Simulation summary

zinc-blende aluminum nitride by PBEsol -> Hill-averaged shear modulus G<sub>H</sub> 117.4 GPa, E<sub>VRH</sub> 295.1 GPa, elastic modulus C<sub>11</sub> 286.8 GPa, elastic modulus C<sub>12</sub> 159.8 GPa, elastic modulus C<sub>44</sub> 176.9 GPa [measured: AlN (P63mc): shear modulus 126 GPa (ceramic, hot-pressed), Young's modulus 340 GPa (ceramic, 98% AlN)]
Pb<sub>4</sub>Zr<sub>2</sub>Sb<sub>2</sub>O<sub>13</sub> in #44, -1.2% uniaxial strain along [100] by PBE0@PBE -> calculated lowest direct bandgap 4.206 eV
Ba<sub>5</sub>MoCr<sub>4</sub>O<sub>15</sub> in #38 by r2SCAN -> total magnetic moment per atom 0.18 μ_B/atom
α-lithia, at 3 GPa by HSE06@PBE -> calculated lowest direct bandgap 7.411 eV
Fe<sub>3</sub>PdPtNi in #156 by EAM (force field) -> Hill-averaged shear modulus G<sub>H</sub> 63.09 GPa, E<sub>VRH</sub> 171.4 GPa, elastic modulus C<sub>11</sub> 318.2 GPa, elastic modulus C<sub>12</sub> 155.9 GPa, elastic modulus C<sub>13</sub> 134.0 GPa, elastic modulus C<sub>33</sub> 327.9 GPa
CuInF<sub>4</sub> in #12, -2.4% biaxial strain in the (001) plane by PBEsol (remark: doubtful) -> b lattice parameter 7.149 Å
TaMo<sub>2</sub>B<sub>6</sub> in #191 by revTPSS -> electronic DOS in a window of about ±0.2 eV centered on the Fermi energy 0.479 states/eV per atom
Na<sub>3</sub>ScAs<sub>2</sub> in #65, at 2 GPa by PW91 -> electronic DOS in a window of about ±0.2 eV centered on the Fermi energy 0.324 states/eV per atom
GeSSe in P3m1 by PBE+D3(BJ) (remark: without LO-TO splitting) -> highest Γ-point phonon frequency 350 1/cm
HfTaNb<sub>2</sub>N<sub>4</sub> in #10, at 5 GPa by PBEsol -> average volume per atom 10.6 Å^3/atom
GdScO<sub>3</sub> (gadolinium scandate) in #25 by PBE -> lattice constant a 3.476 Å, b lattice parameter 3.879 Å, lattice parameter c 5.375 Å, density ρ 5.733 g/cm3, average distance from each atom to its closest neighbor 2.163 Å [measured: GdScO3 (perovskite, Pnma): density 6.638 g/cm³ (from unit-cell volume)]
ZrSiO<sub>4</sub> (zirconium orthosilicate) in #69 by PBE -> heat of formation -2.98 eV atom⁻¹ [measured: ZrSiO4 (phase not stated): formation enthalpy -484 kcal/mol (298 K)]